DFT results

[DD-r²SCANH] tetragonal Rb₂HgSnSe₄ [I4̄2m]: calculated minimum direct band gap = 2.825 eV
[DFT-HSE06] Cd4ZnS5 [I-4m2], -2.4% biaxial strain in the (001) plane: calculated minimum direct band gap = 2.225 eV, median energy of optical excitations = 7.045 eV
[DFT-HSE06] Si2H2Cl4 [P21/c], +0.5% uniaxial strain along [001]: calculated minimum direct band gap = 5.796 eV
[DFT (LDA)] orthorhombic ordered CdS₀.₆Te₀.₄ [Imm2], (010)-plane biaxial strain: +0.75%: calculated minimum direct band gap = 0.169 eV
[DD-r²SCANH] orthorhombic BaSeI [Immm], lattice fixed to that of BaSeBr: calculated minimum direct band gap = 3.550 eV
[DFT-HSE06] Ca2UAs2O10 [C2/m]: calculated minimum direct band gap = 4.117 eV
[evGW0@PBEsol] trigonal Al₃B₃N₃SbP₂ [P31m], (0001)-plane biaxial strain: +0.75%: calculated minimum direct band gap = 1.376 eV, median energy of optical excitations = 6.477 eV
[DFT-HSE06] rhombohedral Cd₇HgS₇Se [R3m]: calculated minimum direct band gap = 1.114 eV
[TPSSh] triclinic CdGaAlSe₂TeS [P1], lattice fixed to that of MgGaAlSe₂TeS: calculated minimum direct band gap = 2.275 eV
[r²SCANh] tetragonal CaHfPb₂O₆ [P4mm]: calculated minimum direct band gap = 2.951 eV
[GW (G₀W₀@PBE)] cubic barium titanate [Pm3̄m]: calculated minimum direct band gap = 3.169 eV; vs expt.: band gap = 3.41 eV (thermal gap from high-temperature equilibrium conductivity (above 600 C), conductivity minimum vs PO2)
[B3PW91] trigonal RbLiAg₂Te₂ [P3̄m1]: calculated minimum direct band gap = 1.792 eV